DFT results

With r²SCAN, we obtain for O vacancy in amorphous In–Ga–Zn–O with a cation ratio In:Ga:Zn of 2:3:1 (mean over O sites bonded to 2 Ga + 2 Zn) (remark: a learned potential made the glass; not checked against measurements) an E − ⟨E⟩ over O sites at q = +2 of -0.06 eV.
With CCSD(T)//ωB97X-D3(BJ), we obtain for dissociative ionization of gaseous In(NH2) to In + NH2⁺ + 2 e⁻ by electron impact (remark: not checked against measurements) a 0 K thermochemical threshold energy of 14.18 eV.